Simulation summary

1. Zn2Be4SeS5 (space group Cm), start: r²SCAN: GW (G0W0 from r2SCAN) theoretical band gap 4.4 eV
2. Th2NiN (space group Cmcm, #63): LDA theoretical band gap 0.0 eV